Simulation summary

Formula, Space group, Functional, Result
Zr2Mn, C2/m, r2SCAN, Bader volume averaged over Zr sites 20.1 Å³; Bader volume averaged over Mn sites 21.7 Å³
Sr2Cu6Sb5, I4/mmm, r2SCAN, Bader volume averaged over Sr sites 19.8 Å³; Bader volume averaged over Cu sites 16.1 Å³; Bader volume averaged over Sb sites 29.3 Å³
EuZrS3, Pnma, r2SCAN, Bader volume averaged over Eu sites 19.3 Å³; Bader volume averaged over Zr sites 12.6 Å³; Bader volume averaged over S sites 27.6 Å³
Ba2Rh2In, C2/c, r2SCAN, Bader volume averaged over Ba sites 27.3 Å³; Bader volume averaged over Rh sites 26.8 Å³; Bader volume averaged over In sites 26.5 Å³
Na2Y2NpSe6, C2/m, r²SCAN+rVV10, Bader volume averaged over Na sites 9.6 Å³; Bader volume averaged over Y sites 15.1 Å³; Bader volume averaged over Np sites 20.1 Å³; Bader volume averaged over Se sites 38.3 Å³
Ti3TaPd2, P4/mmm, r2SCAN, Bader volume averaged over Ti sites 11.0 Å³; Bader volume averaged over Ta sites 22.6 Å³; Bader volume averaged over Pd sites 21.1 Å³
Mg2AgAl3, R-3m, r2SCAN, Bader volume averaged over Mg sites 6.9 Å³; Bader volume averaged over Ag sites 29.8 Å³; Bader volume averaged over Al sites 21.9 Å³
BaThF6, P-1, r2SCAN, Bader volume averaged over Ba sites 24.0 Å³; Bader volume averaged over Th sites 16.5 Å³; Bader volume averaged over F sites 14.9 Å³
orthorhombic RhF6, -, r²SCAN+rVV10, Bader volume averaged over Rh sites 8.8 Å³; Bader volume averaged over F sites 13.5 Å³
Au3Sb2F18, P21/c, r²SCAN+rVV10, Bader volume averaged over Au sites 17.0 Å³; Bader volume averaged over Sb sites 8.3 Å³; Bader volume averaged over F sites 14.0 Å³
Tl4Zr6CCl18, C2/m, r²SCAN+rVV10, Bader volume averaged over Tl sites 31.3 Å³; Bader volume averaged over Zr sites 12.8 Å³; Bader volume averaged over C sites 15.5 Å³; Bader volume averaged over Cl sites 29.2 Å³
ZrTaTe4, P-3m1, r²SCAN+rVV10, Bader volume averaged over Zr sites 14.7 Å³; Bader volume averaged over Ta sites 16.3 Å³; Bader volume averaged over Te sites 35.5 Å³
Na4BeH6, Cc, r2SCAN, Bader volume averaged over Na sites 10.7 Å³; Bader volume averaged over Be sites 2.2 Å³; Bader volume averaged over H sites 18.3 Å³
LiCa3SbO6, R-3c, r2SCAN, Bader volume averaged over Li sites 3.3 Å³; Bader volume averaged over Ca sites 11.9 Å³; Bader volume averaged over Sb sites 8.5 Å³; Bader volume averaged over O sites 15.0 Å³
Sc2Mn2Zn15, R-3m, r2SCAN, Bader volume averaged over Sc sites 13.0 Å³; Bader volume averaged over Mn sites 14.2 Å³; Bader volume averaged over Zn sites 15.4 Å³
Ti6CN, P-31c, r2SCAN, Bader volume averaged over Ti sites 14.3 Å³; Bader volume averaged over C sites 14.8 Å³; Bader volume averaged over N sites 12.1 Å³